bismuth orthosilicate (Bi₄Si₃O₁₂) (I4̄3d); DFT (r2SCAN); zero-frequency permittivity ε(0) used in polaron modelling: 15.6; average LO phonon energy: 57 meV